Simulation summary

At the r2SCAN+rVV10 level, a slab model of the tetragonal HfO2 (112) surface (P42/nmc, free-standing, 8 cation layers) (indexed on a 3.6 × 3.6 × 5.2 Å cell, with 4 H2O taken up on each face per 36 Å² cell) (remark: not checked against measurements; it may have no barrier to the lower form; only metastable) shows an average bond length d_avg between surface H2O and its 1 coordinating cation of 2.37 angstrom and a mean net Bader charge of H2O attached to 1 cation at the surface of -0.02 e.
According to RPBE//r2SCAN+rVV10, the etch step (*NH)2(*O)SiF + HF(g) + HF(g) → (*NH)2SiF2 + *OH + HF(g) (HF breaking the Si-O back bond, with a second HF as the proton's relay; NH in place of two of the site's O neighbours) on hydroxylated (101) face of α-cristobalite (SiO2) bearing 4.9 Q³ silanols per nm² (1.63 nm² cell) (remark: r2SCAN+rVV10 missed its lab check on barriers; a higher saddle may lie on the way; the saddle covers only a later part of the step; the saddle covers only part of the step) has an Ea,rev (from adsorbed products) of 1.32 eV.
At the PBEsol on HSE06 geometries level, a pair made of Zn-site Ag and Zn-site Li (Ag_Zn–Li_Zn) in wurtzite zinc(II) oxide (charge 0, spin 1, about Cs symmetry, nucleus: Ag with 4 O at 2.10 to 2.12 Å, part of the defect and with the most spin) (remark: transition-metal guests' couplings missed their lab check; the orbital term is left out, and may be large) shows an a_iso(¹⁰⁷Ag) of 38.8 MHz and an anisotropic ¹⁰⁷Ag hyperfine constant b (A∥ = a + 2b) of -7.81 MHz.
At the ωB97X-D3(BJ) level, the reactant complex of the gas-phase protolysis TaBr5 + (CH3)3CNH2 → Ta((CH3)3CNH)Br4 + HBr (singlet) shows a Ta–Br distance (bond broken in the reaction) of 2.48 angstrom, a Mayer bond order of the Ta–Br bond broken in the reaction of 1.11, a H–N distance (bond broken in the reaction) of 1.02 angstrom, a Mayer bond order of the H–N bond broken in the reaction of 0.95, a Ta-N bond distance (bond that forms during the reaction) of 2.35 angstrom and a MBO(Ta–N) for the bond formed during the reaction of 0.42.
According to r2SCAN on HSE06 geometries, N on O's site next to Zn on Al's site in α-Al2O3 (R-3c) (charge 0, spin 1, about C1 symmetry, nucleus: Al with 5 O at 1.84 to 1.96 Å and 1 N at 1.94 Å, 1.94 Å from the atom with the most spin) has a quadrupole coupling constant CQ(²⁷Al) of -2.86 MHz and a spin density integrated over the atom's Voronoi cell of 0.004 electrons.
At the CCSD(T)//ωB97X-D3(BJ) level, the gas-phase reaction SiH(CH3)3 + H2 → SiH2(CH3)2 + CH4 (remark: the same calculation in ωB97M-V missed its lab check on activation energies) shows a H(TS) − H(separated reactants) at 298 K on the singlet (S = 0) surface of 302.3 kJ/mol.
At the harmonic transition-state theory on rev-vdW-DF2 level, (CH3)3CNH2* → CH3C(CH2)(CH3)NH2* + H* on Rh(111) precovered with 9.9 F/nm² (1.01 nm² cell) (remark: this method missed its lab check on clean surfaces' barriers; any barrier to entering the layer is left out; may be too fast, as any rise to the separated fragments isn't counted) shows a base-10 logarithm of the reaction probability per incident gas molecule at 300 °C, if not blocked by the layer of 0.0.
According to rev-vdW-DF2, the reaction SiH4* → SiH3* + H* on Ni/Si-terminated NiSi(111) precovered with 1.7 CH2CHCH2 per nm² (1.16 nm² cell) has a breaking Si-H bond distance at the TS of 1.67 angstrom, a ν‡ (magnitude of the imaginary frequency, fixed slab) of 195 cm^-1, a Bader charge on the adsorbate in the transition state (net) of -0.17 e and a ZPE correction to Ea,fwd of -0.06 eV.
According to DFT-r2SCAN, an In atom (bonded to 5 O; to 6 O without the defect; 3.92 Å from the defect) at an O vacancy holding one H (charge -1; as H on metal; the missing O was bonded to 2 In and 2 Ga; nearest metals Ga at 1.8 Å, In at 2.3 Å, In at 2.6 Å, Ga at 3.4 Å and Ga at 3.5 Å) in In-Ga-O in the amorphous phase (In:Ga at. ratio 3:1) (remark: such values missed their lab check, which had only other elements; a learned potential made the glass; the structure isn't a minimum in HSE06; it may ionize in a larger cell; metals trap two of the electrons, and in HSE06 such forms are almost never as stable as charge +1; includes a lasting rearrangement of the glass) has a ¹¹⁵In NQCC (C_Q) of 290 MHz and a quadrupolar asymmetry of 0.31.
According to DFT-r2SCAN, an O atom (bonded to 3 Ga; 2.85 Å from the defect) at interstitial H (charge -1; as a hydroxyl; nearest metals Ga at 2.4 Å, Ga at 2.5 Å, Ga at 2.7 Å, Ga at 3.3 Å and Ga at 3.3 Å) in amorphous Ga2O3 (a-Ga2O3) (remark: such values missed their lab check; a learned potential made the glass; metals trap two of the electrons; includes a lasting rearrangement of the glass) has an oxygen-17 quadrupolar coupling C_Q of 6.34 MHz and a quadrupolar asymmetry of 0.11.
According to rev-vdW-DF2//r2SCAN+rVV10, the reaction Ga(OCH3)3* → Ga(OCH3)3(g) at the added Ga atom (originally bonded to 6 F) on GaF3(01-12) carrying one additional GaF3 formula unit (2.01 nm² cell) (remark: not checked against measurements) has a desorption energy of the etching product of 3.68 eV.
At the r2SCAN+rVV10 level, the reaction NH2* → NH* + H* (ligand's decomposition on a metal; following NH3 → NH2* + H) on bare Pt(111) (1.07 nm² cell) (remark: not checked against measurements; its electronic state is in doubt) shows a reaction energy, E(products) − E(reactants) of 0.13 eV and a reaction energy for forming the product at the most favourable site found of -0.09 eV.